Computed values

| formula | system | functional | remark | nuclear quadrupole coupling constant C_Q of ⁷¹Ga [MHz] |
|---|---|---|---|---|
| low-density amorphous InGaZnO$_{4}$ (5.24 g/cm³) | Ga atom (bonded to 4 O; 3.49 Å from the defect) at an O vacancy holding one H (charge -1; as H on metal; the missing O was bonded to 2 Ga and 1 Zn; nearest metals Ga at 1.8 Å, Ga at 1.9 Å, Zn at 2.4 Å, Zn at 3.1 Å and Zn at 3.3 Å) | HSE06 on r2SCAN geometries | such values missed their lab check; a learned potential made the glass; metals trap two of the electrons, and in HSE06 such forms are almost never as stable as charge +1 | 22.9 |